First-principles data

| formula | case | method | remark | ¹⁷O C_Q [MHz] | η_Q |
|---|---|---|---|---|---|
| amorphous InGaZnO4 | O atom (bonded to 1 In and 2 Ga; 3.51 Å from the defect) at an O vacancy holding two H (charge +2; as one H on metal and a hydroxyl; the missing O was bonded to 2 In and 1 Zn; nearest metals In at 2.0 Å, In at 2.3 Å, Zn at 2.7 Å, Ga at 3.4 Å and Ga at 3.6 Å) | DFT (r2SCAN) | such values missed their lab check; a learned potential made the glass; the structure isn't a minimum in HSE06 | -3.19 | 0.88 |